Computed values

B4P3Sb (Amm2, no. 38) by SevenNet-l3i5 (machine-learned potential) => bulk modulus 187 GPa
Ba2HfZrF12 (C222), +1.5% biaxial strain in the (100) plane, other dimensions held by HSE06 hybrid DFT => calculated band gap 8.8 eV
C10H8As3O6Ta (C2, no. 5) by HISS => calculated band gap 2.7 eV
MnN (manganese mononitride) (I4/mmm, no. 139) by PET-OMat-S (machine-learned potential) => volume per atom 8 A^3/atom
CaCu (P63/mmc) by DFT (PBEsol) => enthalpy of formation -0.1 eV/atom
Mg3PdAu5Zn3 (Imm2), +1.5% uniaxial strain along [100] by DFT (PBEsol) => calculated band gap 0.0 eV
Ni3PtGe2 (P4mm, no. 99) by DFT (PBEsol) => average DOS within approximately ±0.2 eV of the Fermi level 0.236 states/eV per atom
Pb5Si4C3 (Pm, no. 6), under 0.5 GPa pressure by DFT (PBEsol) => calculated band gap 0.0 eV
ZnBa3O4 (Amm2, no. 38) by DFT-LDA (remark: doubtful: it includes the strain energy of another functional's geometry) => enthalpy of formation -2.3 eV/atom
MgZnO2 (Cm), +1.6% biaxial strain in the (001) plane, other dimensions held by HSE06@PBE => calculated band gap 3.5 eV; vs measured: Mg0.5Zn0.5O (alloy): band gap = 4.5 eV (film, metastable solid solution)
PtMnS2 (R-3m, no. 166), spin-restricted by DFT (PBEsol) => volume per atom 14 A^3/atom
Al6Mn5 (Immm, no. 71) by DFT (PBEsol) => volume per atom 13 A^3/atom